crystal, space group, method, remark, result
Cu3AsSe3S, Cm, r2SCAN with spin–orbit coupling, "The undoped crystal's own electrons and holes change the coefficient by 10 μV/K or more up to 10²¹ per cm³ at 300 K, up to 10²¹ at 600 K and up to 10²¹ at 900 K, and the second set's often at heavier doping and lower temperature too. Those values hang on the overlap, and on giving electrons and holes the same relaxation time. r2SCAN can close a real gap. HSE06 gives these bands no gap", ratio of electrical conductivity to relaxation time along the highest-conductivity axis at 300 K without doping 54 ×10¹⁸ per Ω m s; ratio of electrical conductivity to relaxation time along the highest-conductivity axis at 600 K without doping 58 ×10¹⁸ per Ω m s; ratio of electrical conductivity to relaxation time along the highest-conductivity axis at 900 K without doping 65 ×10¹⁸ per Ω m s; undoped conductivity-to-relaxation-time ratio in the second most conductive principal direction at 300 K 49 ×10¹⁸ per Ω m s; undoped conductivity-to-relaxation-time ratio in the second most conductive principal direction at 600 K 54 ×10¹⁸ per Ω m s; undoped conductivity-to-relaxation-time ratio in the second most conductive principal direction at 900 K 61 ×10¹⁸ per Ω m s
rhombohedral Li4SrP2, #166, r2SCAN with spin–orbit coupling, -, "relaxation-time-normalized electrical conductivity of the undoped crystal parallel to the a axis at 900 K 0.0026 ×10¹⁸ per Ω m s; σc/τ (undoped, 900 K) 0.0025 ×10¹⁸ per Ω m s"
InGaN2, Pmc21, HSE06 with spin–orbit coupling, -, "relaxation-time-normalized electrical conductivity of the undoped crystal parallel to the a axis at 900 K 0.00031 ×10¹⁸ per Ω m s; conductivity-to-relaxation-time ratio (undoped, b direction, 900 K) 0.00028 ×10¹⁸ per Ω m s; σc/τ (undoped, 900 K) 0.00030 ×10¹⁸ per Ω m s"
monoclinic ordered Sb2Te1.5Se1.5, #8, HSE06 with spin–orbit coupling, -, undoped σ/τ along the least conducting axis at 300 K 0.12 ×10¹⁸ per Ω m s; undoped σ/τ along the least conducting axis at 600 K 0.38 ×10¹⁸ per Ω m s; undoped σ/τ along the least conducting axis at 900 K 0.83 ×10¹⁸ per Ω m s
monoclinic niobium(IV) oxide, #14, r2SCAN with spin–orbit coupling, "The undoped crystal's own electrons and holes change the coefficient by 10 μV/K or more up to 10¹⁹ per cm³ at 600 K and up to 10²⁰ at 900 K, and the second set's often at heavier doping and lower temperature too. Those values, of which some even have their sign reversed, hang on the gap, and on giving electrons and holes the same relaxation time. r2SCAN usually makes a gap too narrow. HSE06 gives these bands a gap of 1.16 eV", ratio of electrical conductivity to relaxation time along the highest-conductivity axis at 300 K without doping 0.0017 ×10¹⁸ per Ω m s; ratio of electrical conductivity to relaxation time along the highest-conductivity axis at 600 K without doping 0.26 ×10¹⁸ per Ω m s; ratio of electrical conductivity to relaxation time along the highest-conductivity axis at 900 K without doping 1.9 ×10¹⁸ per Ω m s; undoped conductivity-to-relaxation-time ratio in the second most conductive principal direction at 300 K 0.0013 ×10¹⁸ per Ω m s; undoped conductivity-to-relaxation-time ratio in the second most conductive principal direction at 600 K 0.21 ×10¹⁸ per Ω m s; undoped conductivity-to-relaxation-time ratio in the second most conductive principal direction at 900 K 1.5 ×10¹⁸ per Ω m s
monoclinic In2SiTe6, #15, r2SCAN with spin–orbit coupling, "The undoped crystal's own electrons and holes change the coefficient by 10 μV/K or more up to 10¹⁹ per cm³ at 900 K, and the second set's often at heavier doping and lower temperature too. Those values, of which some even have their sign reversed, hang on the gap, and on giving electrons and holes the same relaxation time. r2SCAN usually makes a gap too narrow. HSE06 gives these bands a gap of 1.22 eV", ratio of electrical conductivity to relaxation time along the highest-conductivity axis at 600 K without doping 0.0040 ×10¹⁸ per Ω m s; ratio of electrical conductivity to relaxation time along the highest-conductivity axis at 900 K without doping 0.10 ×10¹⁸ per Ω m s; undoped conductivity-to-relaxation-time ratio in the second most conductive principal direction at 600 K 0.0013 ×10¹⁸ per Ω m s; undoped conductivity-to-relaxation-time ratio in the second most conductive principal direction at 900 K 0.035 ×10¹⁸ per Ω m s; undoped σ/τ along the least conducting axis at 600 K 0.0012 ×10¹⁸ per Ω m s; undoped σ/τ along the least conducting axis at 900 K 0.032 ×10¹⁸ per Ω m s
monoclinic Ba2CaGa2P4, #12, r2SCAN with spin–orbit coupling, "The undoped crystal's own electrons and holes change the coefficient by 10 μV/K or more up to 10¹⁹ per cm³ at 600 K and up to 10²⁰ at 900 K, and the second set's often at heavier doping and lower temperature too. Those values, of which some even have their sign reversed, hang on the gap, and on giving electrons and holes the same relaxation time. r2SCAN usually makes a gap too narrow. HSE06 gives these bands a gap of 0.86 eV", σ/τ at zero doping and T = 300 K 0.00031 ×10¹⁸ per Ω m s; σ/τ at zero doping and T = 600 K 0.11 ×10¹⁸ per Ω m s; σ/τ at zero doping and T = 900 K 0.93 ×10¹⁸ per Ω m s
trigonal ScSiTe3, #162, HSE06 with spin–orbit coupling, -, "relaxation-time-normalized electrical conductivity of the undoped crystal parallel to the a axis at 600 K 0.00086 ×10¹⁸ per Ω m s; relaxation-time-normalized electrical conductivity of the undoped crystal parallel to the a axis at 900 K 0.035 ×10¹⁸ per Ω m s; σc/τ (undoped, 600 K) 0.00012 ×10¹⁸ per Ω m s; σc/τ (undoped, 900 K) 0.0061 ×10¹⁸ per Ω m s"